Neutral O at an interstitial site in Si$_{8}$CGe$_{7}$ in Cm (32-site supercell) was studied in HSE12s, where its DOS near E$_{F}$ (about ±0.4 eV) equals 0.066 states/eV per atom.

Sn$_{2}$In$_{4}$Ag$_{2}$Au$_{3}$Cu in Fmm2 was studied in r2SCAN, where its DOS near E$_{F}$ (about ±0.4 eV) equals 0.339 states/eV per atom and its ΔH$_{mix}$ relative to Au$_{2}$AgIn$_{2}$Sn (P-4m2) and Cu$_{2}$AgIn$_{2}$Sn (P-4m2) equals -0.142 meV per atom.

Neutral H at an interstitial site in Ga$_{2}$AgSc$_{2}$ in P4/mbm (30-site supercell) was studied in r2SCAN, where its DOS near E$_{F}$ (about ±0.4 eV) equals 0.539 states/eV per atom.

Within BLYP, Ga$_{4}$Ca in I4/mmm is found to have a DOS near E$_{F}$ (about ±0.4 eV) of 0.243 states/eV per atom.

Zn substituting for Al (12-fold site) in Ti2Co3Al3 in P4mm (1 in 12) was studied in r2SCAN, where its DOS near E$_{F}$ (about ±0.4 eV) equals 0.582 states/eV per atom.

Within r2SCAN, Sn$_{2}$InPt$_{9}$ in P4/mmm is found to have a DOS near E$_{F}$ (about ±0.4 eV) of 0.439 states/eV per atom.

Within r2SCAN, NiPtTi$_{6}$Si$_{8}$ in Pm is found to have a DOS near E$_{F}$ (about ±0.4 eV) of 0.553 states/eV per atom.

Pt$_{3}$Nb in P2$_{1}$/m was studied in HSE06, where its DOS near E$_{F}$ (about ±0.4 eV) equals 0.327 states/eV per atom.

Within r2SCAN, substitutional Zr on the Mg site in AlB2-type MgB$_{2}$ in P6/mmm (doped with 4.17% zirconium) is found to have a DOS near E$_{F}$ (about ±0.4 eV) of 0.202 states/eV per atom.

Substitutional Ni on the Al site (next to 8 Al and 4 Ti) in r-Al$_{2}$Ti (site fraction 1/16) was studied in optB88-vdW, where its DOS near E$_{F}$ (about ±0.4 eV) equals 0.507 states/eV per atom.

Substitutional Mn on the Nb site in IrNb$_{3}$ in Pm-3n (site fraction 1/24) was studied in r2SCAN, where its DOS near E$_{F}$ (about ±0.4 eV) equals 0.678 states/eV per atom, its spin polarisation near the Fermi level equals 3.58 % and its maximum site-projected spin moment equals 3.434 μB.

Within PBEsol, VHfS$_{4}$ in P-3m1 is found to have a DOS near E$_{F}$ (about ±0.4 eV) of 0.407 states/eV per atom, a spin polarisation near the Fermi level of 77.37 % and a maximum site-projected spin moment of 1.365 μB.

Substitutional In on the Au site in AuTa$_{4}$C$_{3}$ in P6$_{3}$/mmc (doped with 25% indium) was studied in HSE06, where its DOS near E$_{F}$ (about ±0.4 eV) equals 0.301 states/eV per atom.

A neutral Nb vacancy in Nb4NiGa in P4/mcc (24-atom cell) was studied in r²SCAN+rVV10, where its DOS near E$_{F}$ (about ±0.4 eV) equals 0.856 states/eV per atom.

Within vdW-DF-cx, HfTe2 in P63mc (remark: doubtful) is found to have a DOS near E$_{F}$ (about ±0.4 eV) of 0.222 states/eV per atom.

Substitutional Au on the Pt site (next to 4 Mn, 6 Ni and 2 Pt) in Ni$_{4}$Pt$_{2}$FeMn in Pmm2 (site fraction 1/8) was studied in r²SCAN+rVV10, where its DOS near E$_{F}$ (about ±0.4 eV) equals 0.492 states/eV per atom, its spin polarisation near the Fermi level equals -38.68 %, its total magnetic moment per cell equals 42.78 μB and its maximum site-projected spin moment equals 3.944 μB.

Within rVV10, a neutral Te vacancy (site 3 of 9) in In$_{3}$BiSb$_{2}$Te$_{9}$ in P1 (30-site supercell) is found to have a DOS near E$_{F}$ (about ±0.4 eV) of 0.328 states/eV per atom.

Within AM05, W substituting for Pt in PtCu3 in Pm-3m (1 in 8) (remark: doubtful: the average over energy may be far from the value at the Fermi level itself, and can even change the other way) is found to have a DOS near E$_{F}$ (about ±0.4 eV) of 0.494 states/eV per atom.

Within PBEsol, a neutral Nb vacancy (next to 1 C and 5 N) in NbTiCN in P4mm (32-site supercell) is found to have a DOS near E$_{F}$ (about ±0.4 eV) of 0.349 states/eV per atom.

Within HSE06, Sc$_{8}$C$_{5}$ in C2/m is found to have a DOS near E$_{F}$ (about ±0.4 eV) of 0.321 states/eV per atom.

Substitutional Sn on the Ga site in GaIr$_{3}$Sc$_{2}$ in P-3m1 (site fraction 1/6) was studied in r2SCAN, where its DOS near E$_{F}$ (about ±0.4 eV) equals 0.387 states/eV per atom.

Neutral antisite Ag on the Au sublattice (next to 6 Ag and 7 Au) in Ag$_{6}$Au$_{8}$Pt in R-3 (30-site supercell) was studied in PBEsol, where its DOS near E$_{F}$ (about ±0.4 eV) equals 0.280 states/eV per atom.

Within BEEF-vdW, InSrBa$_{2}$ in P4mm is found to have a DOS near E$_{F}$ (about ±0.4 eV) of 1.213 states/eV per atom.

Within PBEsol+SOC, PaO2 in Fm-3m is found to have a DOS near E$_{F}$ (about ±0.4 eV) of 0.822 states/eV per atom.

Within HSE06, a neutral Au vacancy in ZnAuMgBa in R3m (32-site supercell) is found to have a DOS near E$_{F}$ (about ±0.4 eV) of 0.520 states/eV per atom.

Within r2SCAN, Ni$_{3}$Mg in C2/m is found to have a DOS near E$_{F}$ (about ±0.4 eV) of 0.932 states/eV per atom, a spin polarisation near the Fermi level of -49.27 % and a maximum site-projected spin moment of 0.539 μB.

Within LDA, a neutral Si vacancy (site 2 of 4) in Sn3Si2 in Cm (30-atom cell) is found to have a DOS near E$_{F}$ (about ±0.4 eV) of 0.237 states/eV per atom.

Neutral antisite As on the Ga sublattice (site 3 of 4) in Al$_{2}$Ga$_{2}$N$_{3}$As in Cm (32-site supercell) was studied in r2SCAN, where its DOS near E$_{F}$ (about ±0.4 eV) equals 0.052 states/eV per atom.

Within r²SCAN+SOC, ZnPd$_{4}$Y$_{2}$Si$_{3}$ in P-4m2 is found to have a DOS near E$_{F}$ (about ±0.4 eV) of 0.486 states/eV per atom.

SnW$_{2}$NbS$_{8}$ in P3m1 was studied in rev-vdW-DF2, where its DOS near E$_{F}$ (about ±0.4 eV) equals 0.242 states/eV per atom.

Within BEEF-vdW, TaPd5 in P2/m is found to have a DOS near E$_{F}$ (about ±0.4 eV) of 0.528 states/eV per atom.

Within OFR2, Al$_{8}$Zr$_{3}$Y in P3m1 is found to have a DOS near E$_{F}$ (about ±0.4 eV) of 0.411 states/eV per atom.